| Formula | Method | Remark | Result |
|---|---|---|---|
| amorphous hafnium lanthanum silicon oxynitride (La/(Hf+La+Si) = 0.39, Si/(Hf+La+Si) = 0.11, N/(N+O) = 0.26) | DFT (r2SCAN) | a learned potential made the glass | static dielectric constant 22.1 |
| a-Zn₀.₃₆Ga₀.₂₅Hf₀.₂₅Sn₀.₁₄O₁.₅₂ | DFT (r2SCAN) | a learned potential made the glass | static dielectric constant 14.4 |
| a-Ta₀.₆Nb₀.₃₃Zr₀.₀₇O₂.₄₆ | r2SCAN+rVV10 | a learned potential made the glass | density 6.173 g/cm³; Young's modulus 85.4 GPa; mean coordination of the cations 5.68; mean bond length 1.970 Å; formation energy -3.00 eV/atom |
| a-La₀.₆₆Ti₀.₃₄O₁.₆₇ | r2SCAN with HSE06's shift | a learned potential made the glass | calculated Tauc gap 4.67 eV; refractive index at 633 nm 2.115 |